Simulation summary

a free-standing (0001) film of 6 cation layers cut from hexagonal (P-3m1) La2O3, indexed on a 3.9 × 3.9 × 6.1 Å cell, 2×2 cell, bare, doped with 1 Al for La per 53 Å² cell, dopants in the outermost cation layer by r²SCAN on r²SCAN+rVV10 geometries (remark: the same calculation in r2SCAN+rVV10 missed its lab check; includes a lasting rearrangement of the host) => Al segregation energy with respect to the middle of the slab (negative values favor segregation) -0.341 eV per Al
slab model of the monoclinic HfO2 (001) surface (P21/c, free-standing, 6 cation layers), 2×1 in-plane supercell, bare slab, 1 Al replacing Hf plus 1 F replacing O in a 53 Å² cell, dopants in the topmost cation layer by PBEsol on r²SCAN+rVV10 geometries (remark: the same calculation in r2SCAN+rVV10 missed its lab check; includes a lasting rearrangement of the host) => Al segregation energy with respect to the middle of the slab (negative values favor segregation) -1.887 eV per Al